{"formula": "a free-standing (100) film of 6 cation layers cut from polar orthorhombic (Pca21) ZrO2", "case": "polar axis c, 1×2 cell, bare, doped with 1 Zn for Zr and 1 O vacancy per 51 Å² cell, dopants in the outermost cation layer", "xc": "r2SCAN+rVV10", "remark": "this method missed its lab check; the doped film is only metastable with the dopants in the middle; includes a rearrangement of a face with the dopants in the middle", "segregation energy from the film's middle (negative if favorable) [eV per Zn]": -1.686}